Compound, Symmetry, Method, Remark, Enthalpy of mixing ΔH_mix from the P4/mmm end members InSc₃Ag₂ and InTi₃Ag₂ [meV per atom]
In₂Sc₅TiAg₄, "I4/mmm, No. 139", DFT-r2SCAN, doubtful: the cell and its end members may not have kept one structure, 15.10